DFT results

Task: estimate the PET-OMat-S (machine-learned potential) result for Al3AsS3 (#160).
Answer: frequency of the lowest Γ-point optical mode (negative values denote imaginary frequencies) 72.41 1/cm

Q: What does PBE+D3(BJ) give for hexagonal cadmium(II) telluride?
A: The frequency of the lowest Γ-point optical mode (negative values denote imaginary frequencies) is 21.47 1/cm.

Q: What does MACE-MPA-0 (machine-learned potential) give for MgTeO (R3)?
A: The frequency of the lowest Γ-point optical mode (negative values denote imaginary frequencies) is 30.29 1/cm.

Task: estimate the GFN1-xTB (tight binding) result for a two-dimensional crystal of MoSe2 (molybdenum(IV) selenide) (uniaxial ΔL/L0 = +1% along the in-plane direction orthogonal to a shortest lattice vector).
Answer: frequency of the lowest Γ-point optical mode (negative values denote imaginary frequencies) 138.6 1/cm

Task: estimate the PET-OMat-S (machine-learned potential) result for intermetallic CoPt (#194).
Answer: frequency of the lowest Γ-point optical mode (negative values denote imaginary frequencies) 66.39 1/cm

Q: What does rev-vdW-DF2 give for GeSSe (P3m1)?
A: The frequency of the lowest Γ-point optical mode (negative values denote imaginary frequencies) is 124.5 1/cm.

Task: estimate the PET-OMat-S (machine-learned potential) result for NiSc2O4 (I4/mmm).
Answer: frequency of the lowest Γ-point optical mode (negative values denote imaginary frequencies) -203.9 1/cm

Q: What does SevenNet-l3i5 (machine-learned potential) give for IrNi3Si4 (iridium nickel silicide) (#26)?
A: The frequency of the lowest Γ-point optical mode (negative values denote imaginary frequencies) is 66.98 1/cm.

Q: What does MACE-MPA-0 (machine-learned potential) give for B32 LiIn?
A: The frequency of the lowest Γ-point optical mode (negative values denote imaginary frequencies) is 127.9 1/cm.

Q: What does PET-OMat-S (machine-learned potential) give for ordered PbS0.25Se0.75 (#123) (ε_[001] = -1.5%, uniaxial)?
A: The frequency of the lowest Γ-point optical mode (negative values denote imaginary frequencies) is -41.17 1/cm.

Task: estimate the LDA result for intermetallic YGa3 (#221).
Answer: frequency of the lowest Γ-point optical mode (negative values denote imaginary frequencies) 100.3 1/cm

Task: estimate the PET-OMAD-S (machine-learned potential) result for RbIn3Se2 (rubidium indium selenide) (#191).
Answer: frequency of the lowest Γ-point optical mode (negative values denote imaginary frequencies) -50.05 1/cm